Relaxed structures from a DFT study of interstitial W in MgZnO2 (Pmc21)

They can include metastable forms and reference structures, such as a clean host or a free molecule. Learned potentials proposed many of the starting structures, and made any amorphous part.

A periodic cell (Mg16O32WZn16, net moment 2 μB), relaxed in DD-RSH-CAM with forces of up to 0.19 eV/Å left:
65
Lattice="-6.5291 5.614 5.1527 -6.5291 5.614 -5.1527 -6.5291 -5.614 5.1527" pbc="T T T"
Mg -6.383 4.706 -2.751
O -8.031 3.757 -2.435
O -4.895 3.729 -2.028
O -9.791 6.48 -2.006
Zn -11.703 3.989 -0.523
Zn -7.895 3.986 -0.494
Mg -9.787 0.729 -0.095
Zn -11.407 9.288 -0.068
Mg -12.977 0.984 -0.019
Mg -6.602 0.988 -0.028
Zn -4.864 3.7 -0.049
Mg -9.794 6.483 0.036
Mg -3.259 1.089 0.214
O -12.956 10.348 0.49
O -4.984 1.858 0.644
O -13.158 4.701 0.554
O -6.422 4.696 0.561
O -11.439 7.44 0.557
O -11.261 1.74 0.68
O -8.318 1.758 0.663
W -9.819 3.407 0.889
O -9.854 5.158 1.443
Mg -6.674 -0.895 2.39
Mg -3.258 -0.991 2.477
Mg -13.008 4.628 2.544
Mg -6.564 4.633 2.548
Zn -14.682 7.407 2.512
Mg -9.789 -1.011 2.552
Zn -14.652 1.836 2.618
Zn -4.928 1.839 2.616
Zn -11.385 7.438 2.561
O -5.023 -1.849 2.693
Zn -11.396 1.816 2.7
Zn -8.188 1.831 2.682
O -8.15 -1.88 3.126
O -14.676 3.729 3.115
O -4.901 3.732 3.116
O -16.317 6.458 3.109
O -9.785 0.816 3.228
O -13.045 0.865 3.193
O -6.54 0.875 3.188
O -13.053 6.519 3.159
O -11.449 3.696 3.289
O -8.137 3.713 3.275
Mg -9.797 4.817 3.353
O -9.784 6.778 3.47
Zn -8.187 -1.912 5.106
Mg -6.548 0.94 5.148
Zn -14.703 3.667 5.083
Mg -13.036 0.933 5.152
Mg -9.788 0.869 5.16
Zn -11.52 3.708 5.294
Zn -8.064 3.711 5.281
O -13.159 4.737 5.634
O -9.79 4.734 5.575
O -9.79 -0.995 5.732
O -14.674 1.817 5.718
O -11.403 1.797 5.698
O -8.178 1.805 5.697
O -16.317 4.559 5.739
O -8.065 -3.754 5.799
Mg -9.788 -1.027 7.667
Zn -14.714 1.831 7.722
Zn -11.421 1.794 7.665
O -13.047 0.909 8.319

A periodic cell (Mg16O32WZn16, charge +2), relaxed in DD-RSH-CAM with forces of up to 0.29 eV/Å left:
65
Lattice="-6.5291 5.614 5.1527 -6.5291 5.614 -5.1527 -6.5291 -5.614 5.1527" pbc="T T T"
Mg -6.401 4.702 -2.754
O -8.083 3.757 -2.442
O -4.926 3.738 -1.995
O -9.805 6.437 -1.941
Zn -11.691 3.929 -0.572
Zn -7.92 3.932 -0.569
Mg -9.804 0.647 -0.149
Zn -11.418 9.262 -0.064
Mg -6.575 0.983 -0.034
Zn -4.904 3.718 -0.022
Mg -13.056 6.52 0.005
Mg -3.274 1.107 0.122
Mg -9.804 6.537 0.067
O -12.945 10.363 0.492
O -11.219 1.887 0.637
O -8.389 1.885 0.64
O -4.982 1.861 0.638
O -13.043 4.645 0.555
O -6.564 4.647 0.556
O -11.445 7.417 0.588
W -9.803 3.228 0.904
O -9.818 4.94 1.338
Mg -3.274 -0.954 2.378
Mg -6.678 -0.911 2.399
Zn -14.702 7.391 2.465
Mg -9.803 -1.023 2.582
Zn -14.695 1.827 2.615
Zn -4.914 1.827 2.614
Mg -13.045 4.629 2.57
Mg -6.56 4.631 2.571
Zn -11.431 7.465 2.584
O -4.994 -1.856 2.708
Zn -11.445 1.826 2.84
Zn -8.164 1.827 2.84
O -14.701 3.718 3.121
O -4.906 3.718 3.12
O -16.331 6.456 3.093
O -8.152 -1.876 3.158
O -9.804 0.841 3.206
O -13.077 0.858 3.189
O -6.532 0.859 3.189
O -13.095 6.527 3.165
O -11.478 3.714 3.285
O -8.131 3.718 3.28
Mg -9.806 4.769 3.367
O -9.803 6.708 3.362
Mg -6.501 -4.63 5.12
Zn -8.175 -1.897 5.131
Zn -14.718 3.648 5.09
Mg -13.08 0.907 5.157
Mg -9.803 0.865 5.158
Zn -11.556 3.716 5.279
Zn -8.05 3.717 5.274
O -9.802 4.738 5.528
O -13.191 4.749 5.645
O -9.804 -0.991 5.719
O -14.692 1.802 5.742
O -11.436 1.792 5.656
O -8.17 1.794 5.655
O -8.095 -3.753 5.792
O -16.333 4.548 5.765
Zn -11.431 1.776 7.618
Mg -9.803 -1.043 7.651
Zn -14.704 1.851 7.738
O -13.039 0.915 8.319

A periodic cell (Mg16O32WZn16), relaxed in DD-RSH-CAM with forces of up to 0.12 eV/Å left:
65
Lattice="-6.5291 5.614 5.1527 -6.5291 5.614 -5.1527 -6.5291 -5.614 5.1527" pbc="T T T"
Mg -6.366 4.719 -2.74
O -8.01 3.776 -2.398
O -4.886 3.716 -2.023
O -9.79 6.491 -1.998
Zn -11.829 4.002 -0.475
Zn -7.8 4.006 -0.432
Mg -9.776 0.634 -0.102
Zn -11.415 9.26 -0.062
Mg -12.95 0.982 -0.009
Mg -6.617 0.987 -0.024
Zn -4.84 3.693 -0.048
Mg -9.791 6.507 0.012
Mg -3.256 1.058 0.176
O -12.937 10.348 0.502
O -8.373 1.729 0.623
O -4.976 1.847 0.626
O -6.339 4.743 0.582
O -13.251 4.761 0.576
O -11.446 7.411 0.561
O -11.189 1.693 0.651
W -9.827 3.412 0.738
O -9.877 5.053 1.352
Mg -6.694 -0.879 2.395
Mg -3.258 -0.999 2.527
Zn -14.682 7.434 2.529
Mg -9.787 -1.011 2.561
Zn -14.647 1.83 2.602
Zn -4.93 1.834 2.6
Mg -13.039 4.646 2.554
Mg -6.537 4.65 2.559
Zn -11.397 7.431 2.567
O -5.046 -1.828 2.72
Zn -11.349 1.866 2.675
Zn -8.23 1.883 2.653
O -8.156 -1.895 3.132
O -14.69 3.718 3.122
O -4.889 3.722 3.125
O -16.315 6.457 3.111
O -9.78 0.816 3.241
O -13.013 0.896 3.171
O -6.571 0.907 3.164
O -13.063 6.531 3.173
O -11.493 3.723 3.316
O -8.102 3.741 3.297
Mg -9.801 4.743 3.314
O -9.784 6.701 3.414
Zn -8.214 -1.92 5.109
Mg -12.998 0.96 5.135
Mg -6.584 0.975 5.13
Zn -14.69 3.633 5.086
Mg -9.786 0.883 5.173
Zn -11.524 3.733 5.317
Zn -8.062 3.738 5.3
O -13.182 4.741 5.643
O -9.79 4.727 5.604
O -9.792 -0.986 5.732
O -14.664 1.784 5.724
O -11.388 1.827 5.717
O -8.193 1.84 5.716
O -8.065 -3.766 5.78
O -16.312 4.49 5.755
Mg -9.789 -1.026 7.659
Zn -14.698 1.819 7.731
Zn -11.416 1.819 7.682
O -13.032 0.92 8.337

A periodic cell (Mg16O32WZn16, charge +6), relaxed in DD-RSH-CAM with forces of up to 0.24 eV/Å left:
65
Lattice="-6.5291 5.614 5.1527 -6.5291 5.614 -5.1527 -6.5291 -5.614 5.1527" pbc="T T T"
Zn -8.179 6.822 -3.071
Mg -9.839 4.611 -2.527
Mg -6.478 4.637 -2.532
O -4.876 3.733 -1.921
O -9.684 6.548 -1.875
O -8.138 3.71 -1.802
Mg -9.846 2.267 -0.167
Mg -6.521 2.305 -0.211
Mg -3.36 0.904 -0.145
Zn -8.165 4.628 -0.065
Zn -11.799 3.822 0.043
Zn -4.525 3.809 0.048
Zn -11.533 9.359 -0.032
Mg -10.054 6.384 0.103
O -8.173 1.542 0.614
O -11.563 1.987 0.616
O -4.805 1.969 0.575
O -9.934 4.413 0.559
O -6.394 4.403 0.558
O -8.162 6.823 0.568
O -11.491 7.513 0.634
O -13.208 4.844 0.71
O -13.047 10.365 0.68
Zn -4.878 1.841 2.541
Zn -14.73 7.514 2.496
Zn -11.201 7.592 2.518
Mg -9.752 -0.935 2.617
Zn -11.461 1.861 2.569
Mg -9.817 4.529 2.569
Mg -6.512 4.52 2.571
Mg -12.991 4.75 2.611
Mg -6.554 -0.978 2.655
Zn -8.157 1.805 2.734
O -9.827 6.421 3.058
O -8.171 -1.942 3.155
O -4.9 -1.923 3.243
O -9.838 0.91 3.201
O -6.49 0.889 3.201
O -11.483 3.739 3.23
O -8.166 3.696 3.155
O -4.852 3.715 3.204
O -13.194 0.978 3.309
O -14.7 4.127 3.506
O -16.125 6.509 3.538
O -13.42 6.433 3.608
Zn -14.639 2.385 4.269
W -14.67 5.469 4.942
Mg -6.447 -4.702 5.005
Zn -8.165 -1.877 5.143
Mg -9.715 1.017 5.142
Mg -6.593 1.035 5.143
Zn -11.272 3.697 5.14
Zn -8.151 3.838 5.146
Mg -12.787 0.758 5.316
O -8.169 -3.827 5.498
O -16.093 4.747 5.728
O -11.334 1.875 5.815
O -8.158 1.972 5.764
O -13.334 4.709 5.791
O -9.792 4.743 5.836
O -9.647 -0.783 5.869
Zn -14.667 1.767 7.742
Zn -11.473 1.862 7.747
Mg -9.881 -0.862 7.773
O -12.998 0.801 8.203
